Simulation summary

Within HISS, O vacancy with added Cl near the amorphous SiO$_2$/amorphous InGaZnO$_4$ interface (model 2) (a-InGaZnO$_4$ side of interface 2, d = 0.5 Å) (remark: one site in one model; the defect moves or rebonds away from this site; a lower structure may be missing; includes a wider rearrangement of the stack; not checked against measurements) is found to have a passivation reaction energy referenced to Cl$_2$ molecules, with the Fermi level at mid-gap of amorphous InGaZnO$_4$ (negative = exothermic) of -0.62 eV and a passivation reaction energy at the midgap Fermi level of amorphous InGaZnO$_4$, HCl consumed and 1/2 H$_2$ formed (negative if exothermic) of 0.40 eV.
O vacancy with added Cl near the amorphous Al$_2$O$_3$/amorphous InGa$_3$Zn$_2$O$_8$ interface (a-InGa$_3$Zn$_2$O$_8$ side of interface 1, d = 0.3 Å) was studied in HISS (remark: one site in one model; includes a wider rearrangement of the stack; a lower structure may be missing; not checked against measurements), where its passivation reaction energy referenced to Cl$_2$ molecules, with the Fermi level at mid-gap of amorphous InGa$_3$Zn$_2$O$_8$ (negative = exothermic) equals 0.41 eV and its passivation reaction energy at the midgap Fermi level of amorphous InGa$_3$Zn$_2$O$_8$, HCl consumed and 1/2 H$_2$ formed (negative if exothermic) equals 1.43 eV.
Within HSE, a Ga dangling bond (backed by three N) with added Cl near the interface of Al2SiO5 on GaN(0001) (0.8 Å deep in GaN, interface 1, Ga-face (0001) GaN/Al$_2$SiO$_5$) (remark: one site in one model; the site was built around H, so may be tight; a lower structure may be missing; the passivant also bonds to other atoms; not checked against measurements) is found to have a passivation reaction energy relative to Cl$_2$ molecules, with the Fermi level at GaN midgap (negative if exothermic) of 0.17 eV and a passivation reaction energy (negative if exothermic) from HCl, releasing 1/2 H2 (Fermi level at mid-gap of GaN) of 1.15 eV.
an O vacancy with added Cl near the interface of amorphous Al2O3 on bixbyite In2O3(001) (7.3 Å into the bixbyite In2O3 from interface 1) was studied in HISS (remark: one site in one model; not checked against measurements), where its passivation reaction energy with respect to Cl$_2$ molecules, with the Fermi level at midgap of bixbyite In$_2$O$_3$ (negative = exothermic) equals -0.32 eV and its passivation reaction energy (negative if exothermic) from HCl, releasing 1/2 H2 (Fermi level at mid-gap of bixbyite In2O3) equals 0.70 eV.
Within r²SCAN, an O vacancy with added Cl near the interface of amorphous HfO2 on amorphous In2O3 (0.6 Å into the amorphous In2O3 from interface 1) (remark: one site in one model; a lower structure may be missing; not checked against measurements) is found to have a passivation reaction energy referenced to Cl$_2$ molecules, with the Fermi level at mid-gap of amorphous In$_2$O$_3$ (negative = exothermic) of -0.79 eV and a passivation reaction energy at the midgap Fermi level of amorphous In$_2$O$_3$, HCl consumed and 1/2 H$_2$ formed (negative if exothermic) of 0.18 eV.
Within HSE, a Ga dangling bond (backed by two As and one O) with added Cl near the interface of Al2O3 on Ga-terminated GaAs(001) (0.5 Å into the GaAs from interface 2, the lower cation-terminated (001) face of GaAs against Al2O3) (remark: one site in one model; the site was built around H, so may be tight; a lower structure may be missing; not checked against measurements) is found to have a passivation reaction energy relative to Cl$_2$ molecules, with the Fermi level at GaAs midgap (negative if exothermic) of -2.09 eV and a passivation reaction energy (negative if exothermic) from HCl, releasing 1/2 H2 (Fermi level at mid-gap of GaAs) of -1.11 eV.
Within r²SCAN, a Si dangling bond (backed by three N) with added Cl near the interface of SiO2 on Si3N4 (a-Si$_3$N$_4$ side of interface 1, d = 6.8 Å) (remark: one site in one model; the site was built around H, so may be tight; a lower structure may be missing; not checked against measurements) is found to have a passivation reaction energy referenced to Cl$_2$ molecules, with the Fermi level at mid-gap of amorphous Si$_3$N$_4$ (negative = exothermic) of -1.30 eV and a passivation reaction energy at the midgap Fermi level of amorphous Si$_3$N$_4$, HCl consumed and 1/2 H$_2$ formed (negative if exothermic) of -0.33 eV.
O vacancy with added Cl near the amorphous Al$_2$O$_3$/amorphous InGaZnO$_4$ interface (a-InGaZnO$_4$ side of interface 2, d = 0.7 Å) was studied in r²SCAN (remark: one site in one model; a lower structure may be missing; not checked against measurements), where its passivation reaction energy referenced to Cl$_2$ molecules, with the Fermi level at mid-gap of amorphous InGaZnO$_4$ (negative = exothermic) equals -1.35 eV and its passivation reaction energy at the midgap Fermi level of amorphous InGaZnO$_4$, HCl consumed and 1/2 H$_2$ formed (negative if exothermic) equals -0.38 eV.
Within HSE, an As dangling bond (backed by one As, one Ga and one In) with added Cl near the interface of Al2O3 on As-terminated In0.5Ga0.5As(001) (at a depth of 0.9 Å in In$_{0.5}$Ga$_{0.5}$As, measured from interface 1 between its upper As-terminated (001) face and Al$_2$O$_3$) (remark: one site in one model; the site was built around H, so may be tight; a lower structure may be missing; the passivant doesn't stay bonded at the defect; the defect moves or rebonds away from this site; not checked against measurements) is found to have a passivation reaction energy relative to Cl$_2$ molecules, with the Fermi level at In$_{0.5}$Ga$_{0.5}$As midgap (negative if exothermic) of -1.65 eV and a passivation reaction energy (negative if exothermic) from HCl, releasing 1/2 H2 (Fermi level at mid-gap of In0.5Ga0.5As) of -0.67 eV.
a Si dangling-bond site (backing atoms Si, Si, O) with incorporated chlorine in the vicinity of the interface of HfO$_2$ with (001)-oriented Si (in the silicon layer, 0.6 Å away from interface 2 with HfO$_2$, bottom (001) face) was studied in r²SCAN (remark: one site in one model; the site was built around H, so may be tight; a lower structure may be missing; not checked against measurements), where its reaction energy ΔE for passivation with a reservoir of Cl$_2$ molecules (Fermi level in the middle of the silicon band gap, negative when exothermic) equals -2.92 eV and its ΔE$_{rxn}$ for passivation (HCl in, 1/2 H$_2$ out, E$_F$ at Si midgap, neg. = exothermic) equals -1.96 eV.
a C dangling bond (backed by three C, a C on a Si site of the top layer) with added Cl near the interface of SiO2 on the polar faces of 4H-SiC (model 4) (d = 1.1 Å into 4H-SiC, interface 1: SiO$_2$/Si-face 4H-SiC(0001)) was studied in r²SCAN (remark: one site in one model; the site was built around H, so may be tight; a lower structure may be missing; not checked against measurements), where its passivation energy (negative if exothermic) relative to molecular Cl$_2$, for E$_F$ at the 4H-SiC mid-gap equals -1.26 eV and its passivation reaction energy (negative if exothermic) from HCl, releasing 1/2 H2 (Fermi level at mid-gap of 4H-SiC) equals -0.30 eV.
O vacancy with added Cl near the amorphous HfO$_2$/amorphous In$_3$GaZn$_2$O$_8$ interface (a-HfO$_2$ side of interface 1, d = 0.1 Å) was studied in HSE (remark: one site in one model; a lower structure may be missing; not checked against measurements), where its passivation reaction energy referenced to Cl$_2$ molecules, with the Fermi level at mid-gap of amorphous In$_3$GaZn$_2$O$_8$ (negative = exothermic) equals 0.53 eV and its passivation reaction energy at the midgap Fermi level of amorphous In$_3$GaZn$_2$O$_8$, HCl consumed and 1/2 H$_2$ formed (negative if exothermic) equals 1.50 eV.
Within r²SCAN, a Si dangling bond (backed by three O) with added Cl near the interface of SiO2 on Si(001) (a-SiO$_2$ side of interface 1, d = 3.1 Å) (remark: one site in one model; the site was built around H, so may be tight; a lower structure may be missing; not checked against measurements) is found to have a reaction energy ΔE for passivation with a reservoir of Cl$_2$ molecules (Fermi level in the middle of the silicon band gap, negative when exothermic) of -3.80 eV and a ΔE$_{rxn}$ for passivation (HCl in, 1/2 H$_2$ out, E$_F$ at Si midgap, neg. = exothermic) of -2.83 eV.
an In dangling bond (backed by two As and one O) with added Cl near the interface of HfO2 on In-terminated InAs(001) (0.2 Å into InAs from interface 1 (cation-terminated top (001) face of InAs, in contact with HfO$_2$)) was studied in HISS (remark: one site in one model; the site was built around H, so may be tight; a lower structure may be missing; the passivant also bonds to other atoms; not checked against measurements), where its passivation reaction energy relative to Cl$_2$ molecules, with the Fermi level at InAs midgap (negative if exothermic) equals -1.31 eV and its passivation reaction energy (negative if exothermic) from HCl, releasing 1/2 H2 (Fermi level at mid-gap of InAs) equals -0.29 eV.
Within r²SCAN, a Si dangling bond (backed by two Ge and one Si) with added Cl near the interface of HfO2/SiO2 on Si0.75Ge0.25(001) strained to Si (0.6 Å inside Si$_{0.75}$Ge$_{0.25}$ from its lower (001) interface with SiO$_2$ (interface 4)) (remark: one site in one model; the site was built around H, so may be tight; a lower structure may be missing; not checked against measurements) is found to have a passivation reaction energy relative to Cl$_2$ molecules, with the Fermi level at Si$_{0.75}$Ge$_{0.25}$ midgap (negative if exothermic) of -1.93 eV and a passivation reaction energy (negative if exothermic) from HCl, releasing 1/2 H2 (Fermi level at mid-gap of Si0.75Ge0.25) of -0.96 eV.
Within HSE, a Ge dangling bond (backed by three Ge) with added Cl near the interface of HfO2 on Ge(001) (0.6 Å into the Ge from interface 2, the lower (001) face of Ge against HfO2) (remark: one site in one model; the site was built around H, so may be tight; a lower structure may be missing; the passivant also bonds to other atoms; includes a wider rearrangement of the stack; not checked against measurements) is found to have a reaction energy ΔE for passivation with a reservoir of Cl$_2$ molecules (Fermi level in the middle of the germanium band gap, negative when exothermic) of -1.89 eV and a ΔE$_{rxn}$ for passivation (HCl in, 1/2 H$_2$ out, E$_F$ at Ge midgap, neg. = exothermic) of -0.91 eV.
O vacancy with added Cl near the amorphous Al$_2$O$_3$/amorphous In$_3$GaZn$_2$O$_8$ interface (a-Al$_2$O$_3$ side of interface 1, d = 0.4 Å) was studied in HSE (remark: one site in one model; a lower structure may be missing; not checked against measurements), where its passivation reaction energy referenced to Cl$_2$ molecules, with the Fermi level at mid-gap of amorphous In$_3$GaZn$_2$O$_8$ (negative = exothermic) equals 0.21 eV and its passivation reaction energy at the midgap Fermi level of amorphous In$_3$GaZn$_2$O$_8$, HCl consumed and 1/2 H$_2$ formed (negative if exothermic) equals 1.19 eV.
Within r²SCAN, a Si dangling bond (backed by two N and one O) with added Cl near the interface of Si4O5N2 on Si(001) (a-Si$_4$O$_5$N$_2$ side of interface 1, d = 4.1 Å) (remark: one site in one model; the site was built around H, so may be tight; a lower structure may be missing; not checked against measurements) is found to have a reaction energy ΔE for passivation with a reservoir of Cl$_2$ molecules (Fermi level in the middle of the silicon band gap, negative when exothermic) of -1.19 eV and a ΔE$_{rxn}$ for passivation (HCl in, 1/2 H$_2$ out, E$_F$ at Si midgap, neg. = exothermic) of -0.22 eV.
Within r²SCAN, a Si dangling bond (backed by two Si and one O) with added Cl near the interface of HfO2/SiO2 on Si(001) (0.6 Å deep in Si, interface 1, top SiO$_2$/Si(001) interface) (remark: one site in one model; the site was built around H, so may be tight; a lower structure may be missing; not checked against measurements) is found to have a reaction energy ΔE for passivation with a reservoir of Cl$_2$ molecules (Fermi level in the middle of the silicon band gap, negative when exothermic) of -2.69 eV and a ΔE$_{rxn}$ for passivation (HCl in, 1/2 H$_2$ out, E$_F$ at Si midgap, neg. = exothermic) of -1.72 eV.
a Ga dangling bond (backed by three N) with added Cl near the interface of Al2O3 on Al0.25Ga0.75N(0001) (0.8 Å deep in Al$_{0.25}$Ga$_{0.75}$N, interface 1, Ga-face (0001) Al$_{0.25}$Ga$_{0.75}$N/Al$_2$O$_3$) was studied in r²SCAN (remark: one site in one model; the site was built around H, so may be tight; a lower structure may be missing; not checked against measurements), where its passivation reaction energy relative to Cl$_2$ molecules, with the Fermi level at Al$_{0.25}$Ga$_{0.75}$N midgap (negative if exothermic) equals -0.93 eV and its passivation reaction energy (negative if exothermic) from HCl, releasing 1/2 H2 (Fermi level at mid-gap of Al0.25Ga0.75N) equals 0.03 eV.